Calculated properties

Q: What does r²SCAN+rVV10 give for Ca4Sb2O(001) covered by SnO2(100), lattice match 2?
A: The work of separation is 1.34 J m-2, the minimum atom–atom distance between film and substrate is 2.15 Å and the interface dipole is 2.28 eV.

Task: estimate the r²SCAN+rVV10 result for RbHgF3(100) covered by Pt(100) (remark: this method failed a lab check: work of separation).
Answer: work of separation 1.68 J m-2